Within r2SCAN meta-GGA, an In atom (bonded to 6 O; 3.50 Å from the defect) at interstitial H (charge +1; as a hydroxyl; nearest metals Zn at 2.3 Å, In at 2.6 Å, In at 2.7 Å, In at 2.9 Å and In at 2.9 Å) in non-crystalline In–Ga–Zn oxide with [In]:[Ga]:[Zn] = 2:1:1 (remark: such values missed their lab check, which had only other elements; a learned potential made the glass) is found to have a ¹¹⁵In NMR quadrupolar coupling parameter C_Q of 271 MHz and an asymmetry ηQ of the quadrupole coupling tensor of 0.65.

the gas-phase dissociative ionization e⁻ + Se(NMe2)(OH) → Se(NMe2) + OH⁺ + 2 e⁻ was studied in r²SCAN-D4//ωB97X-D3(BJ) (remark: not checked against measurements), where its reaction threshold energy from thermochemistry at 0 K equals 15.45 eV.

Within ωB97M-V//ωB97X-D3(BJ), the gas-phase dissociative ionization e⁻ + SnMe2Br → SnMeBr⁺ + CH3 + 2 e⁻ (remark: not checked against measurements) is found to have a reaction threshold energy from thermochemistry at 0 K of 9.83 eV.

Within PBE0-D3(BJ)//ωB97X-D3(BJ), the gas-phase dissociative ionization e⁻ + ZnEt2(AsH3) → ZnEt2⁺ + AsH3 + 2 e⁻ (remark: not checked against measurements) is found to have a reaction threshold energy from thermochemistry at 0 K of 8.04 eV.

Within ωB97M-V//r²SCAN+rVV10, the reaction O-H* + Ru(EtCp)2 → O-Ru(EtCp)* + EtCpH (Ru(EtCp)2 = bis(ethylcyclopentadienyl)ruthenium) at a full inhibitor layer of bis(dimethylamino)dimethylsilane (bound by SiMe2(NMe2)2 + H* → SiC4H12N* + C2H7N; 2.1 per nm²), less one molecule per cell, on a-SiO2 with an OH site density of 4.1 sites/nm² (slab cell with a surface area of 1.45 nm²) (remark: not checked against measurements; one patch of a glass that a learned potential made; the reference layer relaxed to a lower form; the slab has a lower form) is found to have an apparent activation energy relative to the separated reactants of 1.28 eV, a surface reaction barrier starting from the adsorbed state of 2.39 eV, a ΔE_rxn (separated reactants → adsorbed products) of 0.60 eV and a ΔE_rxn (separated reactants → separated products) of 2.10 eV.

Within ωB97M-V/SMD//B3LYP-D4, the aqueous cleavage of the Si-O bond of Si(OH)2-O in the ring Si(OH)2O(SiH2O) (a cluster model of strained SiO2) by F⁻ (3 further explicit waters, etchant at 1 mol/L, associative path) (remark: this method missed its lab check) is found to have an electronic energy of the pre-reaction complex with respect to the separated reactants of -61.4 kJ mol⁻¹, a relative electronic energy of TS1 (Si–F bond forming, separated reactants = 0) of -49.5 kJ mol⁻¹, an electronic energy of the intermediate adduct with respect to the isolated reactants of -109.9 kJ mol⁻¹, a ΔE(TS2, Si–O cleavage) relative to separated reactants of -103.8 kJ mol⁻¹ and a product complex (PC) electronic energy relative to infinitely separated reactants of -145.5 kJ mol⁻¹.

a single Ru adatom at a B step (with a triangular microfacet) of Ru(0001), with Ti in every third edge site was studied in r²SCAN+rVV10 (remark: the adatom is metastable, as it's lower once it enters or rearranges the surface; the program warned about an electronic state; functionals disagree on its spin; the slab's magnetism may be an artefact; the added element's arrangement is assumed), where its relative energy of the lower-edge step site (terrace = 0) equals -0.644 eV.

Within r²SCAN with half a core hole, an O atom (neighbours Ga at 1.86 Å (which has 4 O), Zn at 2.09 Å (4 O), In at 2.13 Å (5 O), In at 2.39 Å (6 O)) in amorphous In-Ga-Zn oxide (In:Ga:Zn = 1:3:2) (defect-free, quenched sample 2, 1 eV broadening, energy scale calibrated to ZnO's measured peak) (remark: such values missed their lab check; a learned potential made the glass) is found to have an O K-edge onset energy (σ = 0.25 Mb) of 532.19 eV, an intensity-weighted mean energy of the O K-edge absorption (528–548 eV) of 538.75 eV, a location of the 1st of 2 maxima in the O K-edge absorption cross-section of 534.2 eV and an absorption peak position E_peak at the O K edge (peak 2 of 2) of 536.8 eV.

the loss of Cl⁻ from SbF2Cl on gas-phase electron attachment to leave neutral SbF2 was studied in B2GP-PLYP-D3(BJ)//ωB97X-D3(BJ) (remark: not checked against measurements), where its reaction threshold energy from thermochemistry at 0 K equals 0.06 eV.

Within r2SCAN meta-GGA, an In atom (bonded to 5 O; 2.85 Å from the defect) at interstitial H (charge +1; as a hydroxyl; nearest metals Zn at 2.3 Å, Ga at 2.4 Å, Zn at 2.7 Å, In at 2.8 Å and Ga at 2.9 Å) in amorphous In-Ga-Zn oxide (In:Ga:Zn = 3:1:2) (remark: not checked against measurements; a learned potential made the glass; without the cell's charged background, about 0.2 eV higher per unit of positive charge; with the core hole its sign may differ) is found to have an In 1s XPS binding energy shift (initial-state approximation) referenced to the mean of all In sites in the defect-free film of 0.12 eV and an initial-state contribution to the In 1s binding energy shift, referenced to the same atom with no defect present of 0.02 eV.

Within optB88-vdW//rev-vdW-DF2, surface decomposition of SiFI3* to SiI3* + F* on the Si termination of Mo3Si(110) (remark: the same calculation in rev-vdW-DF2 missed its lab check) is found to have a transition-state energy relative to the adsorbed reactant of 1.54 eV and an ETS relative to the gas-phase reactant of -0.82 eV.

Within HSE06 hybrid DFT, the Al_{Hf} defect in hafnium oxide (HfO2) (Pca21) (charge +1, spin 1, about C1 symmetry, nucleus: O with 1 Al at 1.94 Å and 3 Hf at 2.14 to 2.39 Å, 2.68 Å from the atom with the most spin) (remark: a lower, rearranged state exists; the electron may be partly the host's own; the sign means little, as η is near 1) is found to have a ¹⁷O nuclear quadrupole coupling e²Qq/h of -1.25 MHz and an asymmetry of the EFG tensor of 0.98.